{"compound": "gaseous RuH2(CO)3", "system": "name: tricarbonyldihydridoruthenium", "method": "ωB97X-D3(BJ)", "shortest Ru-H distance (center to ligand) [Å]": 1.540, "longest Ru-H distance (center to ligand) [Å]": 1.645, "shortest Ru-C distance (center to ligand) [Å]": 1.934, "longest Ru-C distance (center to ligand) [Å]": 1.952, "smallest C-Ru-C angle [degrees]": 97, "largest C-Ru-C angle [degrees]": 160}